We ran LDA on orthorhombic HfNbNiSi$_3$ (Amm2) and found that its volume is 15 Å3/atom.